Calculated properties

Crystal & Theory & Result \\
\hline
Σ = 19 (331) copper grain boundary with a substitutional sulfur solute on the compact site & DFT-r2SCAN & average segregation energy per defect -0.615 eV; grain boundary energy (GBE) 0.208 J m⁻²; excess volume 1.23 Å; RA 0.914 fΩ m² \\
Ru(11-22) GB with O_i at site 3 & r2SCAN (VASP, on a learned potential's structure, cutoff ev: 450, mesh ang: 32, semicore: True) & average segregation energy per defect -0.31 eV \\
Σ5(310) molybdenum grain boundary with the atom at its most crowded site removed & HSE06 (our DFT code, on a learned potential's structure, coarse mesh) & average segregation energy per defect -3.38 eV; grain boundary energy (GBE) 2.10 J m⁻² \\